Relaxed structures from a DFT study of Rh on Ag's site at the 1/2⟨110⟩ edge dislocation in Ag (Fm-3m)

They can include metastable forms and reference structures, such as a clean host or a free molecule. Learned potentials proposed many of the starting structures, and made any amorphous part.

The defect in the dipole's cell (Ag743Rh), relaxed in PBEsol with the first 504 atoms held:
744
Lattice="44.7243 0 0 0.0742 28.0606 2.4825 0 0 9.93" pbc="T T T"
Ag 2.851 1.278 0.74
Ag 17.828 1.309 0.727
Ag 5.831 1.37 0.713
Ag 8.823 1.406 0.7
Ag 11.834 1.407 0.698
Ag 14.84 1.382 0.706
Ag 21.371 8.113 0.733
Ag 35.686 0.871 0.828
Ag 38.652 0.923 0.821
Ag 41.619 1.02 0.801
Ag 44.594 1.149 0.772
Ag 20.813 1.187 0.76
Ag 2.205 8.219 0.763
Ag 18.615 8.267 0.823
Ag 4.942 8.344 0.886
Ag 15.89 8.344 0.969
Ag 7.666 8.354 1.034
Ag 10.408 8.318 1.119
Ag 13.159 8.323 1.093
Ag 7.291 3.689 1.427
Ag 10.323 3.689 1.405
Ag 13.361 3.683 1.412
Ag 16.388 3.652 1.448
Ag 22.384 3.413 1.539
Ag 1.283 3.509 1.516
Ag 19.396 3.549 1.497
Ag 4.277 3.631 1.471
Ag 34.165 10.188 1.512
Ag 36.99 10.206 1.524
Ag 39.812 10.262 1.542
Ag 28.304 3.215 1.581
Ag 31.247 3.175 1.585
Ag 34.188 3.17 1.587
Ag 37.128 3.201 1.586
Ag 25.353 3.294 1.567
Ag 40.073 3.27 1.574
Ag 43.03 3.377 1.551
Ag 42.62 10.367 1.566
Ag 0.684 10.513 1.605
Ag 20.121 10.562 1.635
Ag 39.712 17.345 1.584
Ag 3.462 10.659 1.667
Ag 6.243 10.733 1.748
Ag 17.342 10.686 1.708
Ag 42.49 17.479 1.653
Ag 0.55 17.631 1.697
Ag 3.353 17.748 1.724
Ag 6.171 17.817 1.743
Ag 14.646 17.824 1.748
Ag 9.02 10.729 1.817
Ag 11.79 10.718 1.832
Ag 14.562 10.723 1.789
Ag 8.997 17.844 1.758
Ag 11.822 17.844 1.761
Ag 8.808 5.973 2.09
Ag 11.844 5.965 2.076
Ag 14.892 5.957 2.115
Ag 17.975 5.896 2.209
Ag 5.738 5.956 2.161
Ag 41.464 5.625 2.344
Ag 23.972 5.651 2.331
Ag 44.409 5.737 2.311
Ag 21.005 5.773 2.288
Ag 2.676 5.865 2.253
Ag 29.819 5.511 2.363
Ag 32.726 5.492 2.366
Ag 35.631 5.503 2.367
Ag 38.542 5.545 2.361
Ag 26.904 5.562 2.354
Ag 38.371 12.588 2.378
Ag 41.173 12.672 2.41
Ag 43.964 12.809 2.443
Ag 7.437 27.154 2.445
Ag 10.408 27.176 2.444
Ag 13.383 27.163 2.445
Ag 2.026 12.96 2.481
Ag 4.818 13.067 2.527
Ag 40.976 19.775 2.482
Ag 40.269 26.726 2.541
Ag 43.249 26.849 2.509
Ag 1.503 26.981 2.479
Ag 4.472 27.089 2.455
Ag 16.354 27.112 2.452
Ag 7.614 13.105 2.576
Ag 10.404 13.104 2.605
Ag 13.193 13.098 2.594
Ag 15.985 13.076 2.55
Ag 43.745 19.926 2.555
Ag 1.839 20.052 2.575
Ag 4.688 20.14 2.578
Ag 7.549 20.188 2.581
Ag 10.413 20.203 2.584
Ag 13.275 20.193 2.583
Ag 37.287 26.649 2.564
Ag 1.36 1.215 3.238
Ag 4.34 1.331 3.207
Ag 19.32 1.252 3.226
Ag 7.325 1.394 3.187
Ag 10.328 1.41 3.181
Ag 13.339 1.399 3.183
Ag 16.335 1.353 3.197
Ag 31.307 7.837 3.17
Ag 34.17 7.833 3.171
Ag 25.595 7.933 3.179
Ag 28.447 7.867 3.174
Ag 37.033 7.854 3.174
Ag 39.893 7.911 3.177
Ag 22.768 8.042 3.195
Ag 42.737 8.008 3.181
Ag 0.821 8.142 3.21
Ag 39.749 14.986 3.238
Ag 34.2 0.86 3.31
Ag 37.169 0.891 3.308
Ag 40.134 0.966 3.295
Ag 43.105 1.082 3.269
Ag 19.987 8.192 3.252
Ag 3.578 8.291 3.299
Ag 42.539 15.107 3.282
Ag 0.601 15.26 3.319
Ag 17.251 8.322 3.375
Ag 6.304 8.363 3.445
Ag 3.395 15.386 3.351
Ag 6.198 15.457 3.383
Ag 9.004 15.478 3.409
Ag 11.808 15.476 3.415
Ag 14.612 15.46 3.395
Ag 0.195 22.325 3.434
Ag 3.134 22.431 3.405
Ag 6.052 22.502 3.391
Ag 8.961 22.537 3.387
Ag 11.866 22.54 3.388
Ag 14.774 22.515 3.392
Ag 14.527 8.338 3.522
Ag 41.941 22.197 3.485
Ag 9.034 8.334 3.572
Ag 11.785 8.315 3.603
Ag 38.895 22.092 3.571
Ag 5.781 3.67 3.93
Ag 8.806 3.692 3.894
Ag 11.843 3.686 3.887
Ag 14.876 3.675 3.91
Ag 23.871 3.349 4.037
Ag 41.549 3.32 4.047
Ag 44.516 3.442 4.017
Ag 20.892 3.481 4.002
Ag 2.778 3.575 3.977
Ag 17.894 3.609 3.955
Ag 35.578 10.193 3.999
Ag 38.402 10.228 4.015
Ag 41.218 10.309 4.035
Ag 26.83 3.249 4.058
Ag 29.776 3.19 4.066
Ag 32.718 3.168 4.068
Ag 35.658 3.181 4.069
Ag 38.599 3.23 4.064
Ag 44.016 10.436 4.065
Ag 2.073 10.59 4.115
Ag 41.101 17.405 4.104
Ag 18.733 10.634 4.151
Ag 4.852 10.708 4.189
Ag 15.952 10.715 4.233
Ag 43.88 17.557 4.16
Ag 1.949 17.695 4.195
Ag 4.76 17.789 4.216
Ag 7.584 17.835 4.234
Ag 10.41 17.846 4.244
Ag 13.234 17.837 4.239
Ag 43.327 24.556 4.23
Ag 1.575 24.684 4.197
Ag 4.529 24.784 4.176
Ag 7.472 24.844 4.168
Ag 16.298 24.805 4.175
Ag 10.412 24.866 4.168
Ag 13.353 24.854 4.169
Ag 7.633 10.738 4.27
Ag 10.406 10.721 4.314
Ag 13.175 10.72 4.3
Ag 40.337 24.427 4.273
Ag 16.433 5.937 4.64
Ag 7.278 5.972 4.6
Ag 10.327 5.968 4.559
Ag 13.363 5.963 4.571
Ag 19.499 5.839 4.736
Ag 4.199 5.92 4.693
Ag 28.363 5.532 4.842
Ag 31.273 5.498 4.847
Ag 34.178 5.494 4.849
Ag 37.086 5.52 4.848
Ag 25.441 5.602 4.827
Ag 40.001 5.581 4.837
Ag 22.495 5.708 4.795
Ag 42.932 5.678 4.812
Ag 1.173 5.801 4.769
Ag 36.968 12.568 4.845
Ag 39.773 12.623 4.877
Ag 42.57 12.736 4.909
Ag 0.633 12.886 4.944
Ag 39.609 19.711 4.902
Ag 2.988 27.04 4.948
Ag 5.954 27.127 4.931
Ag 14.869 27.143 4.93
Ag 17.839 27.069 4.942
Ag 8.922 27.17 4.926
Ag 11.896 27.174 4.927
Ag 3.421 13.022 4.986
Ag 17.383 13.045 5.007
Ag 6.216 13.094 5.035
Ag 42.354 19.851 5.01
Ag 38.779 26.68 5.037
Ag 41.759 26.784 5.008
Ag 44.739 26.916 4.976
Ag 9.01 13.107 5.078
Ag 11.798 13.101 5.087
Ag 14.588 13.092 5.058
Ag 0.425 19.994 5.052
Ag 3.261 20.101 5.06
Ag 6.118 20.168 5.062
Ag 8.981 20.199 5.065
Ag 11.844 20.201 5.067
Ag 14.705 20.178 5.064
Ag 44.594 1.149 5.736
Ag 20.813 1.187 5.725
Ag 2.851 1.278 5.705
Ag 17.828 1.309 5.692
Ag 5.831 1.37 5.678
Ag 8.823 1.406 5.665
Ag 11.834 1.407 5.663
Ag 14.84 1.382 5.671
Ag 29.877 7.848 5.654
Ag 32.739 7.832 5.652
Ag 35.602 7.84 5.655
Ag 27.019 7.895 5.659
Ag 38.464 7.878 5.658
Ag 24.177 7.982 5.667
Ag 41.318 7.954 5.66
Ag 21.371 8.113 5.698
Ag 44.147 8.07 5.673
Ag 2.206 8.219 5.728
Ag 38.352 14.95 5.695
Ag 41.145 15.039 5.744
Ag 35.686 0.87 5.793
Ag 38.651 0.923 5.786
Ag 41.619 1.02 5.766
Ag 18.615 8.267 5.788
Ag 43.932 15.184 5.784
Ag 1.997 15.329 5.818
Ag 4.796 15.429 5.849
Ag 4.942 8.344 5.851
Ag 15.89 8.344 5.934
Ag 16.013 15.44 5.86
Ag 7.601 15.472 5.88
Ag 10.407 15.479 5.898
Ag 13.21 15.471 5.89
Ag 43.437 22.262 5.939
Ag 1.668 22.382 5.9
Ag 4.594 22.471 5.879
Ag 7.507 22.523 5.871
Ag 10.414 22.542 5.87
Ag 13.32 22.531 5.872
Ag 7.666 8.354 5.999
Ag 40.428 22.137 6.005
Ag 10.408 8.318 6.084
Ag 13.159 8.323 6.058
Ag 4.277 3.631 6.436
Ag 7.291 3.689 6.392
Ag 10.324 3.689 6.37
Ag 13.361 3.683 6.378
Ag 16.388 3.652 6.413
Ag 28.304 3.215 6.546
Ag 25.353 3.294 6.532
Ag 40.073 3.27 6.54
Ag 22.384 3.413 6.504
Ag 43.03 3.377 6.516
Ag 1.283 3.509 6.481
Ag 19.396 3.549 6.462
Ag 34.165 10.188 6.477
Ag 36.99 10.206 6.489
Ag 39.812 10.262 6.507
Ag 42.62 10.367 6.531
Ag 39.712 17.345 6.549
Ag 31.247 3.175 6.55
Ag 34.188 3.17 6.552
Ag 37.128 3.201 6.55
Ag 0.684 10.512 6.57
Ag 20.121 10.562 6.6
Ag 3.462 10.659 6.632
Ag 42.49 17.479 6.618
Ag 8.942 24.859 6.65
Ag 6.243 10.733 6.713
Ag 17.343 10.687 6.673
Ag 0.55 17.631 6.662
Ag 3.353 17.748 6.689
Ag 6.171 17.817 6.708
Ag 8.997 17.844 6.723
Ag 11.822 17.844 6.725
Ag 14.646 17.824 6.713
Ag 41.834 24.489 6.733
Ag 0.092 24.622 6.695
Ag 3.054 24.738 6.667
Ag 6.001 24.819 6.653
Ag 14.825 24.834 6.654
Ag 11.883 24.864 6.651
Ag 9.02 10.73 6.781
Ag 11.79 10.718 6.797
Ag 14.563 10.723 6.754
Ag 38.835 24.379 6.779
Ag 11.843 5.965 7.041
Ag 5.738 5.956 7.126
Ag 8.807 5.973 7.055
Ag 14.893 5.957 7.08
Ag 2.676 5.865 7.218
Ag 17.974 5.896 7.174
Ag 29.819 5.511 7.328
Ag 32.726 5.492 7.331
Ag 35.631 5.503 7.332
Ag 38.542 5.546 7.326
Ag 26.904 5.562 7.319
Ag 41.464 5.625 7.309
Ag 23.972 5.651 7.296
Ag 44.409 5.737 7.276
Ag 21.005 5.773 7.252
Ag 38.371 12.589 7.343
Ag 41.173 12.673 7.375
Ag 43.964 12.809 7.408
Ag 2.026 12.96 7.446
Ag 40.976 19.775 7.447
Ag 1.503 26.981 7.444
Ag 4.472 27.089 7.42
Ag 16.354 27.112 7.416
Ag 7.437 27.154 7.41
Ag 10.408 27.176 7.409
Ag 13.383 27.163 7.411
Ag 4.818 13.067 7.492
Ag 7.614 13.105 7.541
Ag 15.985 13.076 7.515
Ag 43.745 19.926 7.52
Ag 1.839 20.052 7.54
Ag 4.688 20.14 7.543
Ag 7.549 20.188 7.546
Ag 10.413 20.203 7.549
Ag 13.275 20.193 7.548
Ag 37.287 26.649 7.529
Ag 40.269 26.726 7.506
Ag 43.249 26.849 7.474
Ag 10.404 13.104 7.57
Ag 13.192 13.098 7.559
Ag 10.327 1.41 8.146
Ag 13.339 1.398 8.148
Ag 31.307 7.837 8.135
Ag 34.17 7.833 8.136
Ag 25.595 7.933 8.144
Ag 28.447 7.867 8.139
Ag 37.033 7.854 8.139
Ag 39.893 7.911 8.141
Ag 42.737 8.008 8.146
Ag 43.105 1.082 8.234
Ag 1.36 1.215 8.203
Ag 4.34 1.331 8.172
Ag 19.32 1.252 8.191
Ag 7.325 1.394 8.152
Ag 16.335 1.353 8.162
Ag 22.768 8.043 8.16
Ag 0.821 8.142 8.175
Ag 19.987 8.192 8.217
Ag 39.749 14.986 8.203
Ag 42.539 15.107 8.247
Ag 34.2 0.86 8.275
Ag 37.169 0.891 8.273
Ag 40.134 0.966 8.26
Ag 3.578 8.291 8.264
Ag 17.251 8.322 8.34
Ag 0.601 15.26 8.284
Ag 3.395 15.386 8.316
Ag 6.198 15.457 8.348
Ag 6.304 8.363 8.41
Ag 9.004 15.478 8.374
Ag 11.808 15.476 8.38
Ag 14.612 15.46 8.36
Ag 41.941 22.198 8.45
Ag 0.196 22.325 8.399
Ag 3.134 22.43 8.37
Ag 6.052 22.502 8.356
Ag 8.961 22.537 8.352
Ag 11.866 22.54 8.353
Ag 14.774 22.515 8.357
Ag 9.034 8.333 8.537
Ag 14.527 8.338 8.487
Ag 38.895 22.092 8.536
Ag 11.785 8.315 8.568
Ag 2.778 3.575 8.942
Ag 17.894 3.609 8.92
Ag 5.782 3.67 8.895
Ag 8.805 3.692 8.86
Ag 11.843 3.686 8.852
Ag 14.877 3.675 8.874
Ag 26.83 3.249 9.023
Ag 29.776 3.19 9.031
Ag 32.718 3.168 9.033
Ag 35.658 3.181 9.034
Ag 38.599 3.23 9.029
Ag 23.871 3.349 9.002
Ag 41.55 3.319 9.012
Ag 44.516 3.442 8.982
Ag 20.893 3.481 8.967
Ag 35.578 10.193 8.964
Ag 38.402 10.228 8.98
Ag 41.218 10.309 9
Ag 44.016 10.436 9.03
Ag 2.073 10.59 9.08
Ag 18.732 10.634 9.116
Ag 41.101 17.405 9.068
Ag 43.88 17.557 9.124
Ag 4.529 24.783 9.141
Ag 7.472 24.844 9.133
Ag 16.298 24.805 9.14
Ag 10.413 24.866 9.133
Ag 13.353 24.854 9.134
Ag 4.852 10.708 9.154
Ag 7.633 10.737 9.235
Ag 15.952 10.715 9.198
Ag 1.949 17.695 9.159
Ag 4.761 17.789 9.18
Ag 7.584 17.835 9.198
Ag 10.41 17.847 9.208
Ag 13.234 17.837 9.203
Ag 40.337 24.427 9.238
Ag 43.327 24.556 9.195
Ag 1.575 24.684 9.162
Ag 10.405 10.721 9.279
Ag 13.175 10.721 9.265
Ag 10.328 5.968 9.524
Ag 13.363 5.963 9.535
Ag 16.434 5.937 9.606
Ag 7.278 5.973 9.566
Ag 1.173 5.801 9.734
Ag 19.5 5.839 9.701
Ag 4.199 5.92 9.658
Ag 28.363 5.532 9.807
Ag 31.273 5.498 9.812
Ag 34.178 5.494 9.814
Ag 37.086 5.52 9.813
Ag 25.441 5.602 9.792
Ag 40.001 5.581 9.802
Ag 22.495 5.708 9.76
Ag 42.932 5.678 9.777
Ag 36.968 12.568 9.81
Ag 39.773 12.623 9.842
Ag 42.57 12.736 9.874
Ag 0.633 12.886 9.909
Ag 39.609 19.711 9.866
Ag 44.739 26.916 9.94
Ag 2.988 27.04 9.912
Ag 5.954 27.127 9.895
Ag 14.869 27.143 9.894
Ag 17.839 27.069 9.906
Ag 8.921 27.17 9.89
Ag 11.896 27.174 9.892
Ag 3.421 13.022 9.951
Ag 17.383 13.045 9.972
Ag 6.216 13.094 10
Ag 9.01 13.106 10.043
Ag 14.588 13.092 10.023
Ag 42.354 19.851 9.974
Ag 0.425 19.994 10.016
Ag 3.261 20.101 10.024
Ag 6.118 20.168 10.026
Ag 8.981 20.199 10.029
Ag 11.844 20.201 10.031
Ag 14.705 20.178 10.028
Ag 38.779 26.68 10.001
Ag 41.759 26.784 9.972
Ag 11.798 13.101 10.052
Ag 29.877 7.848 10.619
Ag 32.739 7.832 10.617
Ag 35.602 7.84 10.62
Ag 27.019 7.895 10.624
Ag 38.464 7.878 10.623
Ag 24.177 7.982 10.632
Ag 41.318 7.954 10.625
Ag 44.147 8.07 10.638
Ag 38.352 14.95 10.66
Ag 41.145 15.039 10.708
Ag 43.932 15.184 10.748
Ag 1.997 15.329 10.782
Ag 4.796 15.429 10.813
Ag 16.014 15.439 10.824
Ag 7.601 15.472 10.844
Ag 4.595 22.471 10.843
Ag 7.507 22.523 10.835
Ag 10.414 22.542 10.834
Ag 13.32 22.531 10.836
Ag 10.406 15.479 10.862
Ag 13.21 15.471 10.854
Ag 43.437 22.262 10.903
Ag 1.668 22.382 10.864
Ag 40.428 22.137 10.969
Ag 3.054 24.739 11.631
Ag 6.002 24.819 11.617
Ag 14.825 24.834 11.618
Ag 8.943 24.859 11.614
Ag 11.883 24.864 11.615
Ag 38.835 24.379 11.743
Ag 41.834 24.489 11.697
Ag 0.092 24.622 11.659
Ag 26.768 0.941 0.817
Ag 29.737 0.878 0.826
Ag 32.712 0.857 0.827
Ag 23.796 1.05 0.792
Ag 28.517 10.223 1.528
Ag 31.34 10.193 1.513
Ag 25.702 10.291 1.552
Ag 22.903 10.408 1.585
Ag 25.845 17.4 1.589
Ag 23.062 17.521 1.655
Ag 20.275 17.666 1.698
Ag 17.467 17.769 1.727
Ag 32.767 19.718 2.149
Ag 30.012 19.701 2.216
Ag 35.519 19.692 2.203
Ag 32.761 12.556 2.338
Ag 35.566 12.558 2.349
Ag 38.247 19.675 2.344
Ag 27.154 12.617 2.384
Ag 29.958 12.571 2.352
Ag 24.357 12.713 2.42
Rh 27.313 19.672 2.356
Ag 21.568 12.855 2.458
Ag 18.78 12.996 2.5
Ag 24.605 19.814 2.482
Ag 25.292 26.748 2.535
Ag 22.305 26.885 2.5
Ag 19.325 27.015 2.47
Ag 21.82 19.962 2.552
Ag 18.99 20.079 2.574
Ag 16.137 20.155 2.579
Ag 31.271 26.625 2.571
Ag 34.285 26.623 2.571
Ag 28.274 26.659 2.562
Ag 31.375 14.934 3.152
Ag 34.163 14.928 3.153
Ag 36.954 14.932 3.187
Ag 25.789 15.023 3.24
Ag 28.583 14.954 3.189
Ag 28.252 0.905 3.306
Ag 31.224 0.863 3.31
Ag 25.283 0.992 3.289
Ag 22.305 1.117 3.259
Ag 22.999 15.149 3.286
Ag 20.211 15.298 3.326
Ag 17.415 15.407 3.36
Ag 20.63 22.356 3.426
Ag 17.693 22.453 3.401
Ag 26.651 22.079 3.541
Ag 23.607 22.228 3.474
Ag 29.72 22.068 3.646
Ag 32.772 22.068 3.676
Ag 35.815 22.061 3.655
Ag 32.773 17.316 3.919
Ag 35.542 17.3 3.949
Ag 29.928 10.205 4.001
Ag 32.752 10.188 3.993
Ag 24.3 10.344 4.049
Ag 27.108 10.251 4.021
Ag 30.005 17.308 3.952
Ag 38.322 17.309 4.024
Ag 27.227 17.352 4.01
Ag 21.511 10.483 4.09
Ag 24.445 17.441 4.104
Ag 21.667 17.596 4.161
Ag 18.872 17.723 4.196
Ag 16.058 17.802 4.22
Ag 22.226 24.589 4.22
Ag 19.253 24.714 4.19
Ag 31.248 24.342 4.342
Ag 34.295 24.343 4.345
Ag 25.226 24.444 4.264
Ag 28.218 24.359 4.315
Ag 37.327 24.351 4.318
Ag 31.393 19.716 4.646
Ag 34.146 19.712 4.644
Ag 28.662 19.693 4.737
Ag 28.556 12.586 4.85
Ag 31.36 12.56 4.824
Ag 34.163 12.555 4.824
Ag 36.884 19.674 4.751
Ag 25.754 12.655 4.885
Ag 22.96 12.777 4.921
Ag 25.962 19.736 4.886
Ag 20.174 12.93 4.961
Ag 23.212 19.886 5.008
Ag 20.409 20.025 5.049
Ag 26.781 26.699 5.034
Ag 23.8 26.814 4.998
Ag 20.815 26.951 4.966
Ag 17.566 20.122 5.059
Ag 29.769 26.638 5.052
Ag 32.778 26.621 5.054
Ag 35.789 26.631 5.051
Ag 29.98 14.939 5.649
Ag 32.769 14.931 5.63
Ag 35.558 14.927 5.649
Ag 27.185 14.982 5.691
Ag 24.393 15.076 5.746
Ag 26.768 0.943 5.783
Ag 29.738 0.88 5.791
Ag 32.711 0.857 5.792
Ag 23.794 1.053 5.757
Ag 21.606 15.225 5.79
Ag 18.815 15.36 5.825
Ag 22.113 22.295 5.928
Ag 19.158 22.409 5.894
Ag 16.232 22.488 5.877
Ag 25.125 22.16 5.992
Ag 28.19 22.08 6.094
Ag 37.352 22.067 6.1
Ag 31.252 22.069 6.154
Ag 34.289 22.064 6.156
Ag 31.388 17.315 6.409
Ag 34.157 17.31 6.41
Ag 28.517 10.221 6.493
Ag 31.339 10.194 6.478
Ag 25.702 10.29 6.517
Ag 28.613 17.316 6.46
Ag 36.931 17.297 6.466
Ag 25.835 17.378 6.544
Ag 22.903 10.408 6.55
Ag 23.059 17.518 6.619
Ag 20.272 17.666 6.664
Ag 17.466 17.769 6.691
Ag 23.72 24.519 6.721
Ag 20.736 24.655 6.685
Ag 17.773 24.764 6.663
Ag 29.735 24.348 6.817
Ag 32.776 24.345 6.831
Ag 35.813 24.342 6.817
Ag 26.718 24.399 6.778
Ag 32.77 19.72 7.112
Ag 30.023 19.698 7.173
Ag 35.519 19.692 7.169
Ag 27.154 12.614 7.348
Ag 29.957 12.571 7.317
Ag 32.761 12.556 7.303
Ag 35.566 12.558 7.315
Ag 27.309 19.695 7.322
Ag 38.246 19.676 7.309
Ag 24.357 12.711 7.385
Ag 21.568 12.855 7.423
Ag 19.326 27.015 7.435
Ag 18.78 12.997 7.466
Ag 24.589 19.809 7.453
Ag 21.813 19.962 7.518
Ag 18.989 20.079 7.538
Ag 16.137 20.155 7.544
Ag 31.272 26.626 7.537
Ag 34.286 26.625 7.537
Ag 28.274 26.663 7.529
Ag 25.289 26.753 7.5
Ag 22.307 26.883 7.464
Ag 31.374 14.934 8.118
Ag 34.162 14.929 8.117
Ag 22.304 1.119 8.225
Ag 36.954 14.933 8.153
Ag 25.788 15.017 8.204
Ag 28.582 14.951 8.152
Ag 28.252 0.904 8.271
Ag 31.224 0.863 8.275
Ag 25.283 0.991 8.255
Ag 23 15.149 8.253
Ag 20.213 15.299 8.29
Ag 17.416 15.407 8.325
Ag 23.605 22.232 8.437
Ag 20.63 22.357 8.391
Ag 17.692 22.454 8.367
Ag 26.639 22.113 8.523
Ag 29.719 22.061 8.621
Ag 32.772 22.068 8.644
Ag 35.816 22.061 8.618
Ag 29.998 17.31 8.913
Ag 32.77 17.316 8.885
Ag 35.542 17.301 8.914
Ag 29.927 10.205 8.966
Ag 32.752 10.189 8.958
Ag 24.3 10.344 9.014
Ag 27.108 10.251 8.987
Ag 27.223 17.331 8.986
Ag 38.321 17.31 8.99
Ag 21.511 10.485 9.055
Ag 24.449 17.444 9.071
Ag 21.67 17.598 9.126
Ag 18.872 17.724 9.162
Ag 16.058 17.802 9.186
Ag 25.213 24.457 9.233
Ag 22.223 24.591 9.185
Ag 19.251 24.715 9.155
Ag 31.253 24.342 9.309
Ag 34.296 24.343 9.311
Ag 28.224 24.357 9.285
Ag 37.327 24.351 9.283
Ag 31.393 19.714 9.613
Ag 34.146 19.711 9.609
Ag 36.884 19.674 9.716
Ag 28.555 12.587 9.814
Ag 31.359 12.562 9.79
Ag 34.163 12.556 9.788
Ag 28.658 19.673 9.751
Ag 25.754 12.656 9.85
Ag 22.963 12.781 9.888
Ag 20.175 12.931 9.926
Ag 25.957 19.744 9.898
Ag 20.814 26.952 9.931
Ag 23.209 19.892 9.976
Ag 20.407 20.027 10.014
Ag 17.566 20.122 10.024
Ag 29.771 26.639 10.016
Ag 32.779 26.622 10.02
Ag 35.79 26.631 10.017
Ag 26.782 26.698 9.999
Ag 23.796 26.819 9.966
Ag 29.975 14.946 10.616
Ag 32.766 14.933 10.595
Ag 35.556 14.928 10.614
Ag 27.185 14.98 10.662
Ag 24.398 15.087 10.715
Ag 21.608 15.227 10.755
Ag 18.816 15.361 10.79
Ag 16.231 22.488 10.843
Ag 22.11 22.299 10.895
Ag 19.157 22.41 10.859
Ag 25.114 22.169 10.96
Ag 28.158 22.045 11.067
Ag 31.25 22.065 11.118
Ag 34.292 22.064 11.12
Ag 37.352 22.067 11.067
Ag 28.607 17.329 11.438
Ag 31.382 17.318 11.376
Ag 34.154 17.31 11.374
Ag 36.93 17.297 11.431
Ag 17.772 24.765 11.628
Ag 26.721 24.391 11.739
Ag 23.717 24.522 11.69
Ag 20.734 24.658 11.651
Ag 29.729 24.34 11.775
Ag 32.772 24.343 11.795
Ag 35.813 24.342 11.783
